First-principles data

[r²SCAN] Hf3ZrN4 in Pm-3m, cubic: ΔHf = -1.89 eV/atom
[PET-MAD-S 1.6 (machine-learned potential)] AlInScN3 in P3m1, trigonal: ΔHf = -1.12 eV/atom
[PBEsol] Rh3Cu in Pm-3m, cubic: ΔHf = 0.12 eV/atom
[PET-OMat-S+D3(BJ) (machine-learned potential)] MoSeTe in R3m: ΔHf = -0.46 eV/atom
[MACE-MPA-0 (machine-learned potential)] VMoC2 in P-3m1, trigonal: ΔHf = -0.16 eV/atom
[vdW-DF-C09] PbCa3Se4 in Pm-3m, cubic: ΔHf = -1.81 eV/atom
[r²SCAN] NbTa3C4 in I4/mmm, tetragonal: ΔHf = -0.73 eV/atom
[LAK] TaMo3 in P4/mmm (remark: doubtful: it includes the strain energy of another functional's geometry): ΔHf = -0.08 eV/atom
[PBE] Co2RuNb in P4/mmm, tetragonal: ΔHf = -0.16 eV/atom
[PBEsol] InGa3P4 in P-4m2: ΔHf = -0.34 eV/atom
[r²SCAN] NaSr in Pm-3m, cubic: ΔHf = 0.02 eV/atom
[PET-MAD-S 1.6 (machine-learned potential)] Pt5La in P6/mmm, hexagonal: ΔHf = -0.84 eV/atom
[PBEsol] Sn2Ga3Ca3GeH3 in R3, rhombohedral: ΔHf = -0.45 eV/atom
[PBEsol] TiTaC in P3m1, trigonal: ΔHf = -0.65 eV/atom
[LDA] zinc telluride (ZnTe) in P63/mmc, hexagonal: ΔHf = -0.12 eV/atom; vs measured: ZnTe (zincblende (B3), F-43m): formation enthalpy = -120 kJ/mol (298 K)
[PBEsol] Zn2MgSe3 in I-4m2, tetragonal: ΔHf = -0.84 eV/atom